DFT results

Formula & Symmetry & System & Theory & Remark & Result \\
\hline
beta-gallium oxide & - & C$_{O}$–Ti$_{Ga}$ pair & PBE0 & the host may rearrange around C_O–Ti_Ga(+5); C_O–Ti_Ga(+5) may not be converged & binding energy (positive if they attract) (C_O(+4) + Ti_Ga(+1) → C_O–Ti_Ga(+5)) -1.75 eV \\
wurtzite beryllium oxide & P6$_{3}$mc, #186 & V$_{Be}$–V$_{O}$ pair & HSE06 & - & binding energy (positive if they attract) (Fermi level at the valence band's top) 0.42 eV; binding energy (positive if they attract) (Fermi level at mid-gap) 2.28 eV; binding energy (positive if they attract) (between neutral defects) 7.70 eV \\
cubic boron arsenide & F$\bar{4}$3m, #216 & C$_{As}$–C$_{As}$ pair & r²SCAN & - & binding energy (positive if they attract) (C_As(-1) + C_As(-1) → C_As–C_As(-2)) -0.70 eV \\
magnesium oxide & - & B$_{Mg}$–H$_{i}$ pair & r²SCAN & - & binding energy (positive if they attract) (B_Mg(+1) + H_i(+1) → B_Mg–H_i(+2)) 1.17 eV; binding energy (positive if they attract) (B_Mg(+1) + H_i(-1) → B_Mg–H_i(0)) 4.30 eV \\
alpha-Al2O3 & R-3c & Mg on Al's site next to Si on Al's site & HSE06 & some electrons of Mg_Al–Si_Al(-4) may be the host's own; some electrons of Si_Al(-3) may be the host's own & binding energy (positive if they attract) (Mg_Al(-1) + Si_Al(-3) → Mg_Al–Si_Al(-4)) -0.60 eV \\
monoclinic HZO & Pc, #7 & Al$_{Hf}$–W$_{Hf}$ pair, an ordered alloy & HSE06 & some electrons of Al_Hf–W_Hf(-5) may be the host's own; Al_Hf–W_Hf(-5) may not be converged; some electrons of W_Hf(-4) may be the host's own & binding energy (positive if they attract) (Al_Hf(-1) + W_Hf(-4) → Al_Hf–W_Hf(-5)) -0.06 eV \\
silicon & - & As$_{Si}$–S$_{Si}$ pair & HSE06 & - & binding energy (positive if they attract) (Fermi level at the valence band's top) -0.25 eV; binding energy (positive if they attract) (Fermi level at mid-gap) 0.86 eV; binding energy (positive if they attract) (Fermi level at the conduction band's bottom) 1.28 eV; binding energy (positive if they attract) (between neutral defects) 1.28 eV \\
monoclinic ZrO2 & P21/c & Hf on Zr's site next to interstitial F & HSE06 & Hf_Zr–F_i can rearrange into a lower defect; F_i can rearrange into a lower defect & binding energy (positive if they attract) (Hf_Zr(0) + F_i(-1) → Hf_Zr–F_i(-1)) 0.00 eV \\